First-principles data

At the HSE level, an Ag interstitial in a-Hf$_2$Si$_2$N$_2$O$_5$ (mean across sites) (remark: this method failed its lab check in oxides; a learned potential made the glass) shows a (+/0) donor level above the valence band of 3.37 eV, a (+/0) donor level below the conduction band of 1.02 eV, a (0/-) acceptor level above the valence band of 3.36 eV, a (0/-) acceptor level below the conduction band of 1.02 eV, a (+/-) transition level above the valence band of 3.36 eV and a (+/-) transition level below the conduction band of 1.02 eV. At the r²SCAN level, CoZrB amorphous alloy (atomic ratio Co:Zr:B = 73:5:22) (remark: a learned potential made the glass) shows a constant-volume specific heat (harmonic approximation, 100 K) of 0.218 J/g·K, a constant-volume specific heat (harmonic approximation, 150 K) of 0.310 J/g·K, a constant-volume specific heat (harmonic approximation, 200 K) of 0.367 J/g·K, a constant-volume specific heat (harmonic approximation, 250 K) of 0.403 J/g·K, a constant-volume specific heat (harmonic approximation, 300 K) of 0.426 J/g·K and a constant-volume specific heat (harmonic approximation, 400 K) of 0.454 J/g·K.